{"formula": "α-quartz SiO2", "sg": "P3221", "case": "C on O's site next to interstitial H, charge 0, spin 1/2, about C1 symmetry, nucleus: C with 1 H at 1.08 Å and 2 Si at 1.80 Å, part of the defect and with the most spin", "xc": "r²SCAN on HSE06 geometries", "remark": "in a test radical the isotropic part was over 25% off the all-electron value", "¹³C Fermi contact term a [MHz]": 117, "axial component b of the carbon-13 hyperfine tensor (A∥ = a + 2b) [MHz]": 73.5}
{"formula": "parallel bilayer of PtS2 on H-MoTe2 in AbA CaB stacking", "case": "site order bottom to top, uppercase = anion, coherently strained layers", "xc": "optB86b-vdW", "remark": "not checked against measurements", "valence-band maximum (VBM) vs. vacuum above the slab [eV]": -5.322, "CBM vs. vacuum (top surface) [eV]": -4.760}
{"formula": "the gas-phase reaction SnCl3(NHEt) → SnHCl3 + HN=CHMe", "xc": "CCSD(T)//PBE0-D3(BJ)", "remark": "not checked against measurements", "ΔH‡_298K for a single step [kJ mol⁻¹]": 232.1}
{"formula": "fluorinated (110) surface of rutile SnO2, with initial terminal and bridging F coverages of 4.7 and 4.7 nm⁻², respectively, after substituting 2 F for each of 3.1 O per nm²", "case": "A = 1.29 nm² per surface cell", "xc": "r²SCAN+rVV10", "remark": "a rebuilt layer, which a real surface needn't reach; from a provisional projection; sensitive to the slab's thickness", "initial average ICOHP of the back bonds to fluorine and oxygen left intact by the modification, for surface tin that binds 1 of the introduced fluorine atoms [eV]": -4.58, "avg. ICOHP of intact Sn–F/Sn–O back bonds, after modification, surface Sn with 1 added F [eV]": -4.70}